Computed values

SrLaIr (P3m1, no. 156), Ce_{La}, 1 in 9; DFT (PBEsol); ΔE_sub: 0.26 eV